1. MnFePd₃Ni₃ in P4mm, -0.5% isotropic strain within the (001) plane: PBEsol volume 12.5 Å³ per atom